Simulation summary

compound, symmetry, case, theory, remark, specific surface energy [J m⁻²]
chalcopyrite lithium aluminum ditelluride (1 0 2), -, -, r2SCAN+rVV10, -, 0.5
NaLaRh2O6 (1 1 0), Pmn21, -, r2SCAN meta-GGA, -, 1.4
HfZrSi2, Amm2, (100) surface, r2SCAN meta-GGA, -, 1.9
TaReB (0 0 1), Pmma, -, r2SCAN meta-GGA, -, 3.6
ScAlBr6 (10-14), R3, -, r2SCAN+rVV10, -, 0.2
Ir2Pt3P10 (0 1 0), Pc, -, r2SCAN meta-GGA, -, 1.7
Ta4CN3, P-6m2, (10-10) surface, r2SCAN meta-GGA, -, 2.8
BiZnO3 (01-15), R3, -, r2SCAN meta-GGA, -, 0.5
LiScAu (0 1 0), Cmcm, -, r2SCAN+rVV10, -, 1.1
Pd3In2S2, R-3m, (0001) surface, r2SCAN meta-GGA, -, 0.5
Ni3Rh8 (1 0 -1), C2/m, -, r2SCAN meta-GGA, -, 2.5
Ti2Ru4BeSi (1 0 3), I41/amd, -, r2SCAN meta-GGA, -, 2.5
ZrCoGe, Pnma, (210) surface, r2SCAN meta-GGA, -, 1.9
CdIn6Sb4Se4 (1 1 1), F-43m, -, r2SCAN+rVV10, -, 0.5
Al2Mo3O12, R-3, (01-12) surface, r2SCAN meta-GGA, -, 0.3
Ag2HgCl4 (0 0 1), Cmmm, -, r2SCAN+rVV10, -, 0.3
NaCdAs (0 0 1), Pbca, -, r2SCAN meta-GGA, -, 0.4
Ta13Nb2 (2 0 1), P42/mnm, -, DFT (PBEsol), -, 2.8
Li14Mg4Cd2ZnSi7Te28, Cm, (20-1) surface, r2SCAN meta-GGA, perhaps lowered by a distortion, 0.3
Ca2BiNbO6 (1 1 -2), P21/c, -, r2SCAN meta-GGA, -, 0.7
Cu2ZnTiTe4 (1 1 1), P-42m, -, r2SCAN meta-GGA, -, 0.4
BaZrO3, Pm-3m, (02-21) surface, r2SCAN meta-GGA, -, 1.4
CdIn2TiO6 (2-1-16), R3, -, r2SCAN meta-GGA, -, 1.3
HgTl3 (2 2 1), Pm-3m, -, r2SCAN meta-GGA, perhaps lowered by a distortion, 0.3
BiSnSe2, P4/mmm, (111) surface, r2SCAN+rVV10, perhaps lowered by a distortion, 0.2
Ag2GeTe3, Cc, (101) surface, r2SCAN+rVV10, may be polar, 0.4
CsW2(NO2)F14, P-1, (10-2) surface, r2SCAN+rVV10, perhaps lowered by a distortion, 0.2
monoclinic dirubidium molybdate (0 0 1), -, -, r2SCAN meta-GGA, -, 0.2
Mg2RhIrIn2 (1 1 0), P42/nnm, -, DFT-LDA, -, 1.3
AgSi2As3 (1 1 0), Cmc21, -, r2SCAN+rVV10, -, 0.6
LiMnIr6 (1 1 1), Fm-3m, -, r2SCAN meta-GGA, -, 2.1
Ca2Pt3O8 (0001), R-3m, -, r2SCAN meta-GGA, -, 0.9